First-principles data

C on Si's site near the interface of nitrided SiO2 on the polar faces of 4H-SiC (3.9 Å into the 4H-SiC from interface 2, the C face, (000-1), of 4H-SiC against nitrided SiO2, at a site bonded to 4 C) was studied in DFT (r2SCAN) (remark: one site in one model; one charge is only metastable; the same calculation in HSE06 missed its lab check), where its transition level above valence band of 4H-SiC (+1/0) equals -0.44 eV, its transition level above valence band of 4H-SiC (0/-1) equals 3.10 eV, its transition level above valence band of 4H-SiC (0/-2) equals 2.87 eV and its transition level above valence band of 4H-SiC (-1/-2) equals 2.65 eV.